First-principles data

At the HSE06+D3 level, rutile MgF₂ shows an ion-clamped dielectric constant of 1.92. Experiment gives MgF2 (P42/mnm) an electronic permittivity of 1.9 (rutile).

According to r2SCAN meta-GGA, stibiocolumbite (NbSbO₄) (geometry: r2SCAN-rVV10) has an ion-clamped dielectric constant of 5.76.